Simulation summary

r2SCAN run on HfZrTiNi2Pd2As4 (Pm) finished: average net Bader charge per Hf atom = 1.73 e, average net Bader charge per Zr atom = 1.60 e, average net Bader charge per Ti atom = 1.45 e, average net Bader charge per Ni atom = -0.15 e, average net Bader charge per Pd atom = -0.48 e, average net Bader charge per As atom = -0.88 e
HSE06 run on SrY(BO3)2 (C2/c) finished: calculated energy gap for one spin direction = 7.08 eV